{"compound": "cubic potassium hexafluorogermanate", "system": "(110)-oriented surface, 11.6 Å thick", "method": "r2SCAN meta-GGA", "surface energy [J m-2]": 0.2}
{"compound": "bismuth monoiodide", "space_group": "P-1, triclinic", "system": "neutral I monovacancy (site 3 of 4), 32-atom host supercell", "method": "rVV10", "total spin moment m_s of the cell [μB]": 0.999, "max. atomic spin moment m_s [μB]": 0.298}
{"compound": "Ga2Sc4CN", "space_group": "P-3m1, trigonal", "system": "neutral Ga on the Sc site (next to 3 N), 32-atom host supercell", "method": "r2SCAN meta-GGA", "average DOS within approximately ±0.4 eV of the Fermi level [states/eV per atom]": 0.369}
{"compound": "RhIr2Nb", "space_group": "P4/mmm, tetragonal", "system": "Zr substitutional on Nb, substitution level 1/8", "method": "r2SCAN meta-GGA", "lattice parameter a [angstrom]": 3.901, "unit-cell parameter c [angstrom]": 3.884, "mean dopant-site bond length (CN = 12) [angstrom]": 2.788, "atomic volume change ΔΩ/Ω_0 [%]": 0.543}
{"compound": "Cs3K2AuAs2", "space_group": "R-3m", "system": "(11-20) surface, 14.9 Å film", "method": "HISS", "remark": "doubtful: it includes the strain energy of another functional's geometry", "surface energy [J m-2]": 0.3}
{"compound": "Cu4Mn3Ge2", "space_group": "P-62m, hexagonal", "method": "DFT (PBEsol)", "E_form [eV per atom]": 0.0}
{"compound": "CrMo2Nb3C5N", "space_group": "Cm, monoclinic", "method": "DFT (PBEsol)", "remark": "not the ground state", "theoretical density [g/cm^3]": 7.859, "mean NN distance [angstrom]": 2.151, "lattice parameter a [angstrom]": 12.32, "cell parameter along the b axis [angstrom]": 2.943, "unit-cell parameter c [angstrom]": 7.577, "lattice angle β of the conventional cell [degrees]": 113.4}
{"compound": "VTaGe", "space_group": "P4/nmm, tetragonal", "method": "r2SCAN meta-GGA", "lattice parameter a [angstrom]": 3.589, "unit-cell parameter c [angstrom]": 7.071, "theoretical density [g/cm^3]": 11.10, "mean NN distance [angstrom]": 2.580, "shortest interatomic contact [angstrom]": 2.538}